DFT results

4H-SiC in P63mc, Ga on Si's site next to vanadium (V, which isn't a vacancy) on Si's site, on the hexagonal site of Si and the quasi-cubic site of Si, net spin 0 μB at charge 0 and 1 μB at charge -1; DD-r2SCAN; generalised configuration coordinate offset ΔQ between the 0 and -1 charge states: 0.63 amu^½ Å; largest atom displacement on changing charge state, 0/-1: 0.07 angstrom
wurtzite AlN in P63mc, Ti on Al's site next to interstitial H, net spin 0 μB at charge +2 and 1 μB at charge +1, in a metastable form at charge +2; HSE06 (remark: one charge is never the lowest (negative U); the pair isn't bound at some charges); generalised configuration coordinate offset ΔQ between the +2 and +1 charge states: 1.23 amu^½ Å; largest atom displacement on changing charge state, +2/+1: 0.11 angstrom
α-aluminum oxide, Al-site Pt (PtAl), spin magnetic moments of 1 and 0 μB in charge states -4 and -5, respectively; r²SCAN (remark: it has rearranged away from the named sites; one charge is never the lowest (negative U); the same atoms are lower as another defect; an unsure charge correction); generalised configuration coordinate offset ΔQ between the -4 and -5 charge states: 7.58 amu^½ Å; largest atom displacement on changing charge state, -4/-5: 0.96 angstrom
ZB gallium arsenide, vacancy-Zn pair (VGa–ZnGa), spin magnetic moments of 1 and 0 μB in charge states -1 and -2, respectively; r²SCAN (remark: the same atoms are lower as another defect; the spin is unsure; the pair isn't bound at some charges); generalised configuration coordinate offset ΔQ between the -1 and -2 charge states: 8.55 amu^½ Å; largest atom displacement on changing charge state, -1/-2: 0.75 angstrom
zinc-blende ZnSe, Zn-site Cr (CrZn), spin magnetic moments of 4 and 5 μB in charge states 0 and -1, respectively; HSE06; generalised configuration coordinate offset ΔQ between the 0 and -1 charge states: 2.89 amu^½ Å; largest atom displacement on changing charge state, 0/-1: 0.10 angstrom
wurtzite zinc oxide in P6_3mc, vacancy-In pair (VZn–InZn), spin magnetic moments of 2 and 1 μB in charge states +1 and 0, respectively; r²SCAN (remark: one charge would lose its carrier to a band; depends on the cell's size); generalised configuration coordinate offset ΔQ between the +1 and 0 charge states: 1.18 amu^½ Å; largest atom displacement on changing charge state, +1/0: 0.07 angstrom
hafnon (hafnium silicate), Hf-site Mn (MnHf), spin magnetic moments of 5 and 4 μB in charge states +2 and +1, respectively; HSE06 (remark: the spin is unsure); generalised configuration coordinate offset ΔQ between the +2 and +1 charge states: 5.00 amu^½ Å; largest atom displacement on changing charge state, +2/+1: 0.77 angstrom
c-silicon, Mn-B pair (Mn_{i}–B_{Si}), spin magnetic moments of 5 and 4 μB in charge states +1 and 0, respectively; DD-r2SCAN; generalised configuration coordinate offset ΔQ between the +1 and 0 charge states: 0.90 amu^½ Å; largest atom displacement on changing charge state, +1/0: 0.06 angstrom
V_As near the interface of coherently strained In0.5Ga0.5As on InP(001), 0.8 Å from interface 1 on the In0.5Ga0.5As side, at a site with 1 Ga and 3 In nearest neighbours; HSE06 (remark: one site in one model; one charge is only metastable; this method missed its lab check; includes rebonding); mass-weighted structural difference between the equilibrium geometries in charge states +1 and -1: 13.5 amu^½ Å
BN in F-43m, interstitial B, net spin 1 μB at charge +2 and 0 μB at charge +1; HSE06 (remark: one charge is never the lowest (negative U)); generalised configuration coordinate offset ΔQ between the +2 and +1 charge states: 3.97 amu^½ Å; largest atom displacement on changing charge state, +2/+1: 0.88 angstrom
interstitial O near the interface of amorphous HfO2 on amorphous InGaZnO4, 5.9 Å into the amorphous InGaZnO4 from interface 2, bonded to 1 In + 1 O + 1 Zn at charge 0, bonded to 1 Ga + 1 In + 1 Zn at charge -2; HSE06 (remark: one site in one model; a metastable level; the glass itself may hold the carrier; its depth differs with its charge; this method missed its lab check; includes rebonding); mass-weighted structural difference between the equilibrium geometries in charge states 0 and -1: 17.0 amu^½ Å
wurtzite GaN in P63mc, As on N's site next to interstitial N, net spin 0 μB at charge +1 and 1 μB at charge 0, in a metastable form at charge +1; HSE06 (remark: the pair isn't bound at some charges); generalised configuration coordinate offset ΔQ between the +1 and 0 charge states: 1.20 amu^½ Å; largest atom displacement on changing charge state, +1/0: 0.06 angstrom
interstitial O near the interface of SiO2 on Si0.5Ge0.5(001) strained to Si, 0.3 Å into the amorphous SiO2 from interface 1, bonded to 2 Si at charge 0, bonded to 2 Si at charge -2; HSE06 (remark: one site in one model; one charge is only metastable; its rebonding leaves an atom further out short of a bond; this method missed its lab check; includes rebonding); mass-weighted structural difference between the equilibrium geometries in charge states 0 and -2: 17.3 amu^½ Å
interstitial-type In defect near the boundary of non-crystalline HfO2 on non-crystalline In3GaZn2O8, d = 0.5 Å into a-HfO2 (interface 1), coordination 5 O for charge +3 and 5 O + 1 Zn for charge +1; HSE06 (remark: one site in one model; one charge is only metastable; includes a wider rearrangement of the stack; the defect moves or rebonds away from this site; not converged with the cell's size; this method missed its lab check; includes rebonding); mass-weighted structural difference between the equilibrium geometries in charge states +3 and +1: 36.7 amu^½ Å
ordered Hf0.5Zr0.5O2 in Pc, H-Ta pair (H_{i}–Ta_{Hf}), total magnetic moment 0 μB for q = 0 and 1 μB for q = -1, metastable configuration at q = -1; HSE06; generalised configuration coordinate offset ΔQ between the 0 and -1 charge states: 1.50 amu^½ Å; largest atom displacement on changing charge state, 0/-1: 0.11 angstrom
β-silicon nitride, O-O pair (O_{i}–O_{i}), total magnetic moment 0 μB for q = 0 and 1 μB for q = -1, metastable configuration at q = -1; DD-r2SCAN; generalised configuration coordinate offset ΔQ between the 0 and -1 charge states: 2.52 amu^½ Å; largest atom displacement on changing charge state, 0/-1: 0.39 angstrom